First-principles data

BaAl2B2O7 [R32], neutral Ba vacancy, 48-atom cell, from the pure elements; r2SCAN; formation energy E_f: 11.21 eV
AgCu4Al5 [Cm], neutral Al-on-Cu antisite (next to 7 Al and 4 Cu), 30-atom cell, from the pure elements; PBEsol; formation energy E_f: 1.10 eV
CdHgZn3S5 [Cm, #8], neutral missing Zn atom (site 1 of 3), relative to the pure elements, supercell of 30 atoms; PBEsol; formation energy E_f: 3.93 eV
MoS2 (molybdenum(IV) sulfide), neutral missing S atom in a sheet, +1.5% in-plane biaxial strain, 36-atom supercell, S-rich conditions; PBE (remark: doubtful: it includes the strain energy of another functional's geometry); formation energy E_f: 2.62 eV